Simulation summary

- hexagonal WSi2 (space group P6222), +1% uniaxial strain along [0001]: r²SCAN median optical transition energy 3.361 eV, energy relative to the unstrained structure 1.454 meV atom⁻¹, uniaxial stress (tension positive) 3.482 GPa
- tetragonal O6SrTa2 (space group P4/mmm), ε_biax = +2% in the (001) plane: TPSS median optical transition energy 5.992 eV, energy relative to the unstrained structure 14.16 meV atom⁻¹, mean biaxial stress (tension positive) 8.146 GPa
- cubic CoSiTa (space group F-43m): GGA-PBEsol median optical transition energy 3.192 eV
- rhombohedral beta-CCuNS: GGA-PBEsol median optical transition energy 5.022 eV
- cubic Ag3O4P, +1.6% uniaxial strain parallel to [001]: GGA-PBEsol median optical transition energy 6.436 eV, energy relative to the unstrained structure 0.459 meV atom⁻¹, uniaxial stress (tension positive) 0.780 GPa
- CuNbO3 (space group P21/c), +0.8% biaxial strain in the (100) plane: GGA-PBEsol median optical transition energy 3.107 eV, energy relative to the unstrained structure 0.609 meV atom⁻¹, mean biaxial stress (tension positive) 1.112 GPa
- AgInTe2 (space group Pca21): GW (G0W0 from HSE06) (remark: doubtful: the run may have ended in a false, metastable or unconverged electronic or spin state) median optical transition energy 3.762 eV
- tetragonal BaLi2O4Si (space group I-42m), ε_biax = -1% in the (100) plane: G0W0+BSE median optical transition energy 10.80 eV
- 4H-S2Sn, P = 4 GPa: rev-vdW-DF2 median optical transition energy 4.606 eV
- thortveitite-type Ge2O7Sc2, P = 9 GPa: HSE06+BSE median optical transition energy 8.605 eV
- monoclinic Ba2BiO6Sb (space group Cm): r²SCAN median optical transition energy 6.285 eV
- tetragonal GaO2SbSe (space group P4mm): HSE06+BSE median optical transition energy 4.657 eV
- triclinic Al4As3B2N2P (space group P1), P = 10 GPa: r²SCAN median optical transition energy 5.504 eV
- monoclinic AgInO8S2 (space group C2/m): revTPSS median optical transition energy 10.86 eV
- Mg3HgSe2Te2 (space group Amm2): GAM median optical transition energy 4.831 eV
- orthorhombic CN6O (space group Pnma), P = 1 GPa: rev-vdW-DF2 median optical transition energy 6.104 eV